Simulation summary

- V2Mn2C3 [C2/m]: r2SCAN meta-GGA mean distance from the Mn site to its 4 nearest neighbours 2.020 Å
- AlInO3 [R3c, #161], (0001) in-plane biaxial strain of -0.5%: SCAN hole mass (harmonic mean over directions) 2.451 m_e, energy relative to the unstrained cell 1.131 meV/atom, mean in-plane stress, positive in tension -2.657 GPa
- CdMgSe3Zn [P63mc, #186]: r2SCAN meta-GGA volume 26 Å³ per atom
- hexagonal cadmium(II) telluride, +3.6% [11-20]/[1-100] shear strain: DFT-LDA mean electron mass 0.06 electron masses [expt.: unstrained CdTe (F-43m): electron mass 0.1 m_e (298 K)]